Task: estimate the r2SCAN+SOC result for a (11$\bar{2}$0)-oriented Mg$_3$Pd surface (#194) (9.2-Å-thick slab) (remark: doubtful).
Answer: density of states within about 0.2 eV of the Fermi level 0.471 states/eV per atom

Task: estimate the GGA-PBEsol result for a (110)-oriented MgNiN surface (#123) (13.2-Å-thick slab).
Answer: density of states within about 0.2 eV of the Fermi level 0.591 states/eV per atom and spin polarisation near the Fermi level -2.40 %

Q: What does HSE06 give for the (11-20) surface of Ni7Cu2 (P-31m) (4.3 Å film) (remark: doubtful: the cells may be in different spin or electronic states, so their differences needn't come from the stated change)?
A: The density of states within about 0.2 eV of the Fermi level is 0.229 states/eV per atom, the spin polarisation near the Fermi level is 19.25 % and the largest spin moment on one atom is 0.983 μB.

Task: estimate the TM result for InAlNSb (#156).
Answer: density of states within about 0.2 eV of the Fermi level 0.208 states/eV per atom

Q: What does PBEsol+SOC give for the (100) surface of Pr2O2Te (I4/mmm) (5.9 Å film)?
A: The density of states within about 0.2 eV of the Fermi level is 2.469 states/eV per atom, the largest spin moment on one atom is 1.898 μB and the largest orbital moment on one atom, in size is 1.598 μB.

Task: estimate the vdW-DF-cx result for a (110)-oriented ScAgZn$_2$ surface (#225) (18.0-Å-thick slab).
Answer: density of states within about 0.2 eV of the Fermi level 0.412 states/eV per atom

Q: What does HISS give for B19 MoRh (Pmma)?
A: The density of states within about 0.2 eV of the Fermi level is 0.639 states/eV per atom and the mean Fermi velocity is 6.424 10⁵ m/s.

Task: estimate the HSE06 result for a (100)-oriented ThIrSi$_3$ surface (#107) (8.5-Å-thick slab).
Answer: density of states within about 0.2 eV of the Fermi level 0.239 states/eV per atom

Q: What does r²SCAN give for a (010)-oriented TaNbMoP$_3$ surface (#8) (9.8-Å-thick slab)?
A: The density of states within about 0.2 eV of the Fermi level is 0.583 states/eV per atom.

Task: estimate the GGA-PBEsol result for a (10$\bar{1}$0)-oriented Sc$_2$Ir$_3$Zn surface (#164) (11.5-Å-thick slab).
Answer: density of states within about 0.2 eV of the Fermi level 0.503 states/eV per atom

Q: What does HISS give for a (100)-oriented CaLa$_2$Ni$_2$ surface (#65) (4.1-Å-thick slab)?
A: The density of states within about 0.2 eV of the Fermi level is 0.691 states/eV per atom.

Q: What does GGA-PBEsol give for a (100)-oriented Ru$_5$Pt$_4$ surface (#139) (8.1-Å-thick slab)?
A: The density of states within about 0.2 eV of the Fermi level is 1.196 states/eV per atom.

Q: What does r²SCAN give for a (0001) surface slab of Ni$_2$Sn$_3$ (approx. thickness 11 Å, Co instead of the outermost Ni)?
A: The density of states within about 0.2 eV of the Fermi level is 0.594 states/eV per atom, the spin polarisation near the Fermi level is -3.61 % and the largest spin moment on one atom is 1.850 μB.

Q: What does GGA-PBEsol give for the (11-20) surface of WMoCr (P3m1) (4.3 Å film) (remark: doubtful)?
A: The density of states within about 0.2 eV of the Fermi level is 1.235 states/eV per atom.

Task: estimate the r²SCAN result for a (100)-oriented Hf$_2$CrSi$_2$ surface (#127) (6.4-Å-thick slab).
Answer: density of states within about 0.2 eV of the Fermi level 0.576 states/eV per atom, spin polarisation near the Fermi level -21.72 % and largest spin moment on one atom 3.245 μB

Q: What does rVV10 give for HfSnSSe3 (Pm)?
A: The density of states within about 0.2 eV of the Fermi level is 0.198 states/eV per atom, the shear modulus (Hill average) is 15.31 GPa, the Young's modulus (Hill average) is 38.90 GPa and the Poisson's ratio (Hill average) is 0.271.